Computed values

nitrogen substituting for oxygen in amorphous gallium zinc oxide with Ga:Zn = 5:1, at an O site originally bonded to Ga at 1.80 Å, Ga at 1.83 Å, Zn at 2.03 Å, Fermi level at the conduction band minimum, against ½N2 and ½O2 | DFT-HSE06 (remark: a learned potential made the glass; not checked against measurements, and a related check on crystals missed; a single hole may be bound too weakly; one site in one model) | formation energy of the defect in the 0 charge state: 4.92 eV